Simulation summary

tetragonal ordered Mg₀.₅Zn₀.₅Zr₂(110) surface (P4/mmm, No. 123), 4.4 Å slab; hybrid DFT (HSE06); calculated VBM–CBM gap 0.00 eV
Sc2Rh6B (Fm-3m), neutral Sc vacancy, 36-atom cell; DFT (r2SCAN); DOS within ~0.4 eV of E_F 0.760 states/eV per atom